First-principles data

According to PBEsol, K<sub>2</sub>MgZrSe<sub>3</sub>S [No. 6] (remark: doubtful) has a mean electronic relative permittivity of 6.894 and a long-wavelength refractive index (mean over directions) of 2.626.

According to HSE06, Pd<sub>3</sub>Sn(100) surface [No. 139] (4.1 Å film) has a density of states within about 0.2 eV of the Fermi level of 0.335 states/eV per atom.

At the optB88-vdW level, ZrTaIr<sub>2</sub>(110) surface [No. 123] (8.4 Å film) shows a work function of 3.8 eV.

According to TASK, GaAlS<sub>3</sub> [No. 36] has a theoretical smallest direct gap of 3.799 eV.

At the PET-MAD-S 1.6 (machine-learned potential) level, a neutral Sr interstitial in Sr2Ti2O5 [P4/mmm] (36-atom cell, from the pure elements) shows a formation energy of 7.8 eV.

At the vdW-DF3-opt1 level, YScPd<sub>2</sub>Ga<sub>2</sub> [No. 164] shows a theoretical band gap of 0.0 eV.

According to r²SCAN, Y<sub>2</sub>Rh<sub>2</sub>Au(100) surface [No. 127] (7.1 Å film) has a mean distance to the nearest neighbour of 2.710 Å, a distance between the film's outermost nuclei of 5.820 Å and a shortest distance between two atoms of 2.642 Å.

At the AM05 level, Si substituting for In (site 2 of 3) in In3Al3P5As [P1] (1 in 6) (remark: doubtful) shows a theoretical widest gap near the Fermi level of 0.998 eV.

According to PBEsol, the (100) surface of U2Pt2In [P4/mbm] (3.8 Å film) (remark: not the ground state) has a mean distance to the nearest neighbour of 2.736 Å, a distance between the film's outermost nuclei of 2.261 Å and a shortest distance between two atoms of 2.714 Å.

At the PBEsol level, a neutral v<sub>Rh</sub> center in Rh<sub>2</sub>CuAl<sub>8</sub> [No. 12] (33-atom cell, from the pure elements) shows a formation energy of 3.7 eV.

According to LDA, Zr<sub>2</sub>S<sub>3</sub>(010) surface [No. 12] (10.7 Å film) has a work function of 4.3 eV.

At the r²SCAN+SOC level, a neutral Cu<sub>Ag</sub> center (site 2 of 4) in Ag<sub>7</sub>Cu<sub>2</sub> [No. 12] (36-atom cell, Cu-rich) (remark: doubtful: it includes the strain energy of another functional's geometry) shows a formation energy of 0.5 eV.

According to r²SCAN+rVV10, W<sub>4</sub>Te<sub>5</sub>S<sub>3</sub> [No. 8] has a theoretical band gap of 0.9 eV.

At the r²SCAN+rVV10 level, a neutral v<sub>W</sub> center (site 2 of 2) in Ta<sub>2</sub>W<sub>2</sub>S<sub>3</sub>Se<sub>5</sub> [No. 156] (48-atom cell) shows a mean outward shift of the defect site's first shell of neighbours of 0.036 Å and a largest shift of a host atom of 0.133 Å.

According to PET-OMat-S (machine-learned potential), DyMn2Ge2 [I4/mmm] has a volume of 17 Å³ per atom.

At the HSEsol level, MoFe<sub>2</sub>Pt<sub>3</sub> [No. 123] shows a magnetic moment of 1.2 μB per atom.

According to vdW-DF3-opt2, the (101) surface of YScAg4 [P4/mmm] (10.0 Å film) has a work function of 4.4 eV.

According to N12-SX, dicalcium aluminate [No. 46] has a theoretical band gap of 5.6 eV.

According to HSE06, the (010) surface of CsC [Pnma] (7.4 Å film) (remark: doubtful: the cells may differ in a second way, such as a distortion that only some of them made, so their differences needn't come from the stated change) has a theoretical band gap of 2.8 eV.

According to HSE06, Y<sub>4</sub>NiPd<sub>15</sub>P<sub>8</sub> [No. 5] has a density of states within about 0.4 eV of the Fermi level of 0.293 states/eV per atom.

According to PBEsol, FePt<sub>2</sub>Ga(100) surface [No. 139] (5.8 Å film) has a magnetic moment of 0.8 μB per atom.

According to r²SCAN, the (11-20) surface of Ag3Cu [R-3m] (7.0 Å film) has a work function of 4.2 eV.

At the r²SCAN+rVV10 level, a neutral Tl-on-Zr antisite in TlCdZrF7 [Cmcm] (40-atom cell, from the pure elements) (remark: doubtful: it includes the strain energy of another functional's geometry) shows a formation energy of 12.3 eV.

According to HSE06, a neutral Br vacancy in a sheet of LuH2Br (32-atom cell) has an electron affinity of 3.2 eV.

According to AM05, a Si<sub>Ga</sub> center in digallium tritelluride [No. 109] (1 in 12) (remark: doubtful: it includes the strain energy of another functional's geometry) has a substitution energy of 1.4 eV.

At the HISS level, InMnF<sub>3</sub>(100) surface [No. 12] (21.6 Å film) (remark: not the ground state) shows a magnetic moment of 1.0 μB per atom.

At the HSE03 level, the (010) surface of Ag2H2F5 [Immm] (9.6 Å film) (remark: doubtful) shows a work function of 7.9 eV.

According to r²SCAN, a Sc<sub>Ta</sub> center (12-fold site) in Ta<sub>3</sub>B<sub>2</sub> [No. 127] (1 in 18) has a density of states within about 0.4 eV of the Fermi level of 0.321 states/eV per atom.

At the PET-OMat-S (machine-learned potential) level, a neutral v<sub>Pd</sub> center (4-fold site) in Pd<sub>6</sub>Ge<sub>2</sub>S [No. 157] (27-atom cell, from the pure elements) shows a formation energy of 0.7 eV.

At the r²SCAN level, a S<sub>O</sub> center (next to 1 Cr, 2 Ni and 1 Zn) in ZnCrNiO<sub>4</sub> [No. 74] (1 in 16) shows a lattice constant a of 5.862 Å, a lattice constant b of 5.897 Å, a lattice constant c of 8.440 Å, a mean distance from the doped site to its 4 nearest neighbours of 2.205 Å and a change in volume per atom of 3.619 %.

According to vdW-DF2, an Al<sub>Ga</sub> center in Sr<sub>2</sub>Ni<sub>9</sub>Ga [No. 65] (1 in 4) (remark: doubtful: it includes the strain energy of another functional's geometry) has a substitution energy of -0.6 eV.

At the TASK level, Os substituting for Fe (6-fold site) in Fe3O4 [I41/amd] (1 in 12) shows a density of states within about 0.4 eV of the Fermi level of 0.481 states/eV per atom, a spin polarisation near the Fermi level of -99.60 %, a net spin moment of the cell of 52 μB and a largest spin moment on one atom of 4.095 μB.